formula & space group & functional & n (E ∥ a, λ = 589 nm) & n (E ∥ b, λ = 589 nm) & index of refraction for c-polarized light (589 nm) \\
\hline
orthorhombic RbSnMoF6 & Imma, no. 74 & r2SCAN+U shifted to the HSE06 gap & 1.68 & 1.73 & 1.71 \\